At the r²SCAN+rVV10 with HSE06 band edges level, a Cr-on-Zn substitution in ZnCuAgSiTe4 (#82) (remark: further charges may be stable) shows a (−1/0) acceptor level above the valence band of 0.70 eV and a (−1/0) acceptor level below the conduction band of 0.28 eV. According to r²SCAN with HSE06 band edges, a F-on-S substitution in Cu2AgPS4 (#121) has a (−1/+1) transition level above the valence band of 1.20 eV and a (−1/+1) transition level below the conduction band of 1.33 eV. According to r²SCAN+rVV10 with HSE06 band edges, a La-on-Ca substitution in Al2CaBa2P4 (#12) has a (0/+1) donor level above the valence band of 1.00 eV and a (0/+1) donor level below the conduction band of 0.02 eV. At the r²SCAN with HSE06 band edges level, a N-on-O substitution in Bi2S6O21 (#2) (Wyckoff position 2i (0.26, 0.72, 0.44)) shows a (0/+1) donor level above the valence band of 0.76 eV, a (0/+1) donor level below the conduction band of 5.19 eV, a (−1/0) acceptor level above the valence band of 2.08 eV and a (−1/0) acceptor level below the conduction band of 3.88 eV. According to r²SCAN with HSE06 band edges, an Al-on-Sn substitution in stannite-type SnCdCu2Se4 has a (−1/0) acceptor level above the valence band of 0.04 eV and a (−1/0) acceptor level below the conduction band of 0.57 eV. At the r²SCAN+rVV10 with HSE06 band edges level, a missing Te atom in ordered CdTe0.25Se0.75 (#160) (remark: further charges may be stable) shows a (0/+2) transition level above the valence band of 0.15 eV and a (0/+2) transition level below the conduction band of 0.77 eV. At the HSE06 level, antisite Mg on the Hg sublattice in HgMg2S3 (#43) shows a (0/+2) transition level above the valence band of 0.13 eV and a (0/+2) transition level below the conduction band of 2.62 eV. According to r²SCAN+rVV10 with HSE06 band edges, a La-on-Hg substitution in Cd2HgSe2S (#36) has a (0/+1) donor level above the valence band of 1.19 eV and a (0/+1) donor level below the conduction band of 0.01 eV. According to r²SCAN with HSE06 band edges, a Li-on-Be substitution in BeZnGe2N4 (#82) (remark: further charges may be stable) has a (−1/0) acceptor level above the valence band of 0.64 eV and a (−1/0) acceptor level below the conduction band of 3.18 eV. At the HSE06 level, S on C's site in 4H-SiC (P63mc) shows a (+1/+2) double donor level above the valence band of 2.57 eV, a (+1/+2) double donor level below the conduction band of 0.57 eV, a (0/+1) donor level above the valence band of 2.77 eV and a (0/+1) donor level below the conduction band of 0.37 eV. Experimentally, SiC (4H, P63mc) has a defect level below the conduction band of 275 meV (for S, donor, shallower level, assigned to hexagonal site, Hall effect). At the r²SCAN with HSE06 band edges level, antisite P on the Al sublattice in AlCa3P3 (#62) shows a (+1/+2) double donor level above the valence band of 0.52 eV, a (+1/+2) double donor level below the conduction band of 1.04 eV, a (0/+1) donor level above the valence band of 0.72 eV, a (0/+1) donor level below the conduction band of 0.84 eV, a (−1/0) acceptor level above the valence band of 1.36 eV and a (−1/0) acceptor level below the conduction band of 0.19 eV. At the HSE06 level, the P self-interstitial in SrSi7P10 (#1) (remark: further charges may be stable) shows a (+1/+3) transition level above the valence band of 0.70 eV, a (+1/+3) transition level below the conduction band of 0.66 eV, a (0/+1) donor level above the valence band of 1.34 eV and a (0/+1) donor level below the conduction band of 0.02 eV. According to r²SCAN, a pair made of the O self-interstitial and a Ti-on-Hf substitution in monoclinic HfO2 has a (+1/+2) double donor level above the valence band of 0.12 eV, a (0/+1) donor level above the valence band of 0.54 eV, a (−2/0) transition level above the valence band of 1.56 eV, a (−3/−2) triple acceptor level above the valence band of 3.64 eV and a (−4/−3) transition level above the valence band of 4.70 eV. According to r²SCAN with HSE06 band edges, a Te-on-Bi substitution in BiY3O3 (#12) has a (−1/+1) transition level above the valence band of 0.28 eV and a (−1/+1) transition level below the conduction band of 0.43 eV. According to HSE06, a missing O atom in orthorhombic perovskite InLaO3 (Wyckoff position 4c at (0.46, 0.25, 0.61)) (remark: further charges may be stable) has a (+1/+2) double donor level above the valence band of 2.76 eV, a (+1/+2) double donor level below the conduction band of 1.55 eV, a (0/+1) donor level above the valence band of 2.83 eV and a (0/+1) donor level below the conduction band of 1.47 eV. According to HSE06, a K-on-Cs substitution in Mg3Cs4H10 (#64) (8f site, fractional coordinates 0, 0.05, 0.36) has a (0/+2) transition level above the valence band of 1.28 eV and a (0/+2) transition level below the conduction band of 2.99 eV.